Simulation summary

yttrium molybdenum carbide (YMoC2) (Pnma), single silicon impurity atom | DFT (r2SCAN) (remark: it replaces C; with a chemical potential of 0.0 eV for the replaced atom) | ΔH_sol (elemental solute reference): 1.58 eV
IGZO (InGaZnO4) (P2/m), Al–vacancy complex (Al(Ga)–V(In)), chemically ordered alloy | hybrid DFT (HSE06) (remark: Al_Ga–v_In(-2) can rearrange into a lower defect; Al_Ga–v_In can rearrange into a lower defect) | (−2/−3) triple acceptor level above the valence band: 1.48 eV | (−2/−3) triple acceptor level below the conduction band: 1.50 eV
(0001) intermetallic Zr3Ru4In surface (R-3m), top layer a half layer of In, then Ru | DFT (r2SCAN) | surface energy σ: 2.2 J/m2
(11-1) C2H8Cl2CuN4 surface (C2/c), top layer 3 N, then H2N | r2SCAN+rVV10 | surface energy σ: 0.2 J/m2